Computed values

bare W(110), reaction [C4H7O]* + Mo(NtBu)2(NMe2)2 → NMe2* + [C4H7O]Mo(NtBu)2(NMe2)* (Mo(NtBu)2(NMe2)2 = bis(tert-butylimido)bis(dimethylamido)molybdenum) at a full inhibitor layer of butanal (bound by butanal → C4H7O* + ½ H2; 4.0 per nm²), 1.48 nm² cell
functional: r²SCAN+rVV10
remark: not checked against measurements; a higher saddle may lie on the way; the top may be a constrained point on the way into the layer
TS energy relative to separated reactants: 2.85 eV
activation barrier from the adsorbed state: 3.58 eV

SiI3(ads) → SiI2(ads) + I(ads) on Ni-terminated δ-Ni2Si(100) (axes b < a < c)
functional: harmonic transition-state theory on r²SCAN+rVV10//rev-vdW-DF2
remark: the same calculation in rev-vdW-DF2 missed its lab check on barriers; a bond is so stretched that an adsorbate may be little more than its pieces; no saddle was found on the path
log10(k_rev/s⁻¹) at 300 °C, per site at unit coverages: 5.3

monoclinic (P21/c) ZrO2 with Gd on 3.12% of the cation sites and Nb on 3.12% of the cation sites, stress-free, one quasi-random Zr30GdNbO64 cell
functional: r²SCAN+rVV10
mean Bader charge on Gd atoms: 2.20 e
mean Bader charge on Zr atoms: 2.68 e
mean Bader charge on Nb atoms: 2.87 e
mean Bader charge on O atoms: -1.34 e

Hf0.5Zr0.5O2 (polar orthorhombic, No. 29) doped with In and Ta on 3.12% and 3.12% of the cation sites respectively, fully relaxed, single Hf15Zr15InTaO64 SQS
functional: DFT-LDA
mean static dielectric constant at fixed strain: 22.9
static dielectric constant along the long a axis at fixed strain: 20.3
static dielectric tensor component ε22 at constant strain: 25.2
clamped static relative permittivity along the polar axis c: 23.1

TiAl [P4/mmm], free-standing 0.45 nm diameter [001] nanowire, indices of the four-atom cell, 4 atoms per repeat, as Al2Ti2
functional: DFT (r2SCAN)
remark: not checked against measurements; magnetic here, unlike the bulk, perhaps spuriously
per-atom excess energy E_exc vs. bulk (0 K): 1.831 eV per atom
excess energy per unit nominal surface area at 0 K: 2.05 J m-2

the gas-phase ion-pair formation e⁻ + C2F5I → C2F5⁺ + I⁻ + e⁻, parent molecule: pentafluoroiodoethane
functional: ωB97M-V//ωB97X-D3(BJ)
remark: not checked against measurements
thermochemical threshold at 0 K: 8.40 eV

pair of neutral O and Mn atoms in vacuum, lowest state found, V(r)/(Z_1Z_2e²/4πε_0r)
functional: scalar-relativistic r²SCAN
remark: not checked against measurements
ratio of the interatomic potential to the unscreened nuclear Coulomb repulsion at 0.4 Å: 0.116
ratio of the interatomic potential to the unscreened nuclear Coulomb repulsion at 0.45 Å: 0.0933
ratio of the interatomic potential to the unscreened nuclear Coulomb repulsion at 0.5 Å: 0.0735
ratio of the interatomic potential to the unscreened nuclear Coulomb repulsion at 0.6 Å: 0.0448
ratio of the interatomic potential to the unscreened nuclear Coulomb repulsion at 0.7 Å: 0.0276
ratio of the interatomic potential to the unscreened nuclear Coulomb repulsion at 0.8 Å: 0.0174

hydroxylated m-ZrO2(-111) slab with 4.5 bridge-bonded OH per nm² of surface, surface Zr atom (bonded to 6 O, and to F of the adsorbate; 1.7 Å below the adsorbate-free surface's top heavy atom; one of 3 alike) beside reacted NF3 (split into NO (with O from the slab, with no bond to the surface) and 3 × F (on Zr)), surface coverage 0.75 nm⁻²
functional: r²SCAN ΔSCF on r²SCAN+rVV10 geometries
remark: its lab check passed, but had no case like this; other products may be lower; less sure for a transition metal in a compound
ΔBE(Zr 3d5/2) vs. the substrate peak: 0.25 eV
initial-state part of BE(Zr 3d5/2) − BE(substrate Zr 3d5/2): 0.01 eV
final-state contribution to the Zr 3d5/2 core-level shift relative to the substrate peak: 0.24 eV

substitutional Hf on the Te site in freestanding 2H-MoTe2 monolayer
functional: hybrid DFT (HSE06)
remark: the same atoms are lower as another defect; such values missed their lab check
(0/−) level relative to the valence band maximum: 1.39 eV
(0/−) level's depth below the conduction band minimum: 0.18 eV
vacuum-referenced (0/-1) charge transition level: -3.82 eV

isolated slab with 4 metal-atom layers built from bulk ferroelectric Pca21 HfO2 in the (101) orientation, 1 O²⁻ relocated to the positive face from the negative face for every 73 Å², 1 by 2 surface cell, polar direction parallel to c
functional: r²SCAN+rVV10
remark: the same calculation in HSE06 missed its lab check; it may have no barrier to the lower form; only metastable; the k-mesh can miss a band edge
ionization energy from the bulk VBM at the positive polar surface: 7.03 eV
E_vac − E_VBM(bulk) at the negative polar surface: 7.05 eV

gaseous [SnI4]2
functional: PBE0-D3(BJ)
d(Sn-I), centre to ligand: 2.664 Å
IAO partial charge of the central Sn atom: 0.62 e
Q_Bader of the central Sn: 1.32 e
spacing between the two central atoms: 5.599 Å

dissociation of gaseous MnI(CO)5⁺ into Mn(CO)5 and I⁺
functional: ωB97M-V//ωB97X-D3(BJ)
remark: not checked against measurements; includes a large, rough spin-orbit shift; the double hybrid and the other functionals disagree
dissociation energy at 0 K: 4.53 eV

scission of surface-bound CH3C into surface-bound CH3 and a carbon adatom on Pt(111)
functional: rev-vdW-DF2
dTS(C–C) of the breaking bond: 2.00 Å
magnitude of the imaginary frequency at the transition state in the rigid-slab approximation: 348 cm⁻¹
total net Bader charge of the adsorbed species in the TS geometry: -0.12 e
zero-point energy correction to the forward activation energy: -0.07 eV

the gas-phase dissociation Pd(hfac)2⁺ → Pd(hfac) + hfac⁺ (rearranged), hfac: hexafluoroacetylacetonato
functional: ωB97M-V//ωB97X-D3(BJ)
remark: not checked against measurements
dissociation energy at 0 K: 3.84 eV

the gas-phase ion-pair formation e⁻ + CF2=CH → CF2⁺ + CH⁻ + e⁻, parent molecule: 2,2-difluorovinyl radical
functional: ωB97M-V//ωB97X-D3(BJ)
remark: not checked against measurements
thermochemical threshold at 0 K: 14.97 eV

O at the coincidence boundary between Mo (110) and hexagonal wurtzite AlN (000-1) terminated by N, solute on an Mo site 1.7 Å from the interface, one per 0.84 nm², 6:5 cell match, 19.5° rotation, AlN strain 1.4% and -0.6%
functional: DFT (r2SCAN)
remark: not checked against measurements; an idealized interface, with no sites tried inside the AlN; a lower, rearranged form isn't counted; the solute relaxes over 1 Å off that site
E_seg vs. interstitial solute in bulk Mo (E_seg < 0: segregation favored): -2.10 eV

gas-phase dissociative electron attachment e⁻ + AlMe2(nPr) → AlMe2 + nPr⁻
functional: r²SCAN-D4//ωB97X-D3(BJ)
remark: not checked against measurements
thermochemical threshold at 0 K: 3.23 eV

gaseous SiF3(OAc), name: (acetato)trifluorosilane
functional: binary-encounter-Bethe (BEB) theory on Hartree-Fock orbitals with an ωB97M-V threshold
remark: not checked against measurements
electron-impact ionisation rate coefficient for Maxwellian electrons at kT = 2 eV: 4.7e-17 m³/s
electron-impact ionisation rate coefficient for Maxwellian electrons at kT = 3 eV: 5.8e-16 m³/s
electron-impact ionisation rate coefficient for Maxwellian electrons at kT = 5 eV: 5.9e-15 m³/s
electron-impact ionisation rate coefficient for Maxwellian electrons at kT = 10 eV: 4.6e-14 m³/s

an adlayer of C6H6 on Si-terminated Mo3Si(110), 2.03 nm² cell
functional: optB88-vdW//rev-vdW-DF2
remark: not checked against measurements
average adsorption energy per adsorbate at a coverage of 3.4 nm⁻² (negative if bound): -0.65 eV

RP-structured Sr2TiO4, (001) film clamped to the lattice of SrMoO3, space group Fmm2, the ideal Ruddlesden-Popper cell's axes a ≤ b
functional: DFT-LDA
remark: not checked against measurements; functionals disagree on how polar it is; the cell is polar, so this may be a frozen ferroelectric's response; its symmetry isn't settled
ionic polarization calculated from formal charges: 3.0 μC/cm2

gaseous InH3(NH3), name: amminetrihydridoindium
functional: ωB97M-V//ωB97X-D3(BJ)
remark: not checked against measurements
first vertical ionization energy: 9.69 eV
AIE (cation is a loosely bound fragment complex): 7.99 eV
electron affinity (adiabatic, anion in loosely held pieces): 0.01 eV
anion vertical detachment energy (anion consists of loosely bound fragments): 1.38 eV

orthorhombic HfSi2 (hafnium silicide) [No. 63], Hf vacancy (VHf)
functional: DFT (r2SCAN)
remark: not checked against measurements; a lower path may exist
migration volume along a: 11.5 Å3
effective attempt frequency ν* from the Vineyard formula, a direction: 600 THz
magnitude of the unstable-mode frequency at the saddle point along the a direction: 2.7 THz

bare Mo(110), acetic acid adsorbed, 1.12 nm² cell
functional: r²SCAN+rVV10
remark: the adsorbed molecule has a nearly broken bond
d(C_ads–Mo_surf), shortest: 2.16 Å
d(O_ads–Mo_surf), shortest: 2.13 Å
max. Δd/d0 of the molecule's C-O bonds on adsorption: 20 %
net Bader charge of the adsorbed molecule: -1.01 e

nucleophilic cleavage of the Ge–H bond in GeH(GeH3)2–H (a cluster model for Ge) by the F⁻ anion in aqueous media, 1 further explicit water, etchant at 1 mol/L, direct path with no adduct
functional: r²SCAN-D4/SMD//B3LYP-D4
remark: this method missed its lab check; with so few waters the separated reactants lie too high, so the etchant seems too reactive; ωB97M-V's barriers for Ge and SiGe are far above those from measured etch rates
maximum Gibbs energy rise from the reactants or any minimum to a later transition state at 25 °C: 135.8 kJ mol⁻¹
log10 k (Eyring, per bond, k in s⁻¹, 25 °C, 1 M etchant): -11.0